First-principles data

Calculations on Y3RhZn8 intermetallic in R3m with r2SCAN yield a color coordinate L* of 79, a CIELAB a* of 0.00, a CIELAB b* of 5 and a metric chroma C*ab of 5.
Calculations on BaYMg6 in P-6m2 with r2SCAN yield a color coordinate L* of 85, a CIELAB a* of 3, a CIELAB b* of 9 and a metric chroma C*ab of 10.
Calculations on NdPt4In intermetallic in F-43m with r2SCAN yield a color coordinate L* of 81, a CIELAB a* of -3, a CIELAB b* of 1 and a metric chroma C*ab of 4.
Calculations on Ni2CuZn4 intermetallic in I4/mmm with r2SCAN yield a color coordinate L* of 80, a CIELAB a* of 2, a CIELAB b* of 5 and a metric chroma C*ab of 5.